Calculated properties

PET-OMat-S (machine-learned potential) gives ordered In0.6Ga0.2Al0.2Sb (space group P1) (ordered P1 structure with 40% unlike-atom pairs) a formation enthalpy of -0.1 eV/atom.

DFT-PBEsol gives TiMoN2 (space group P-6m2) (remark: doubtful: it includes the strain energy of another functional's geometry) a formation enthalpy of -1.2 eV/atom.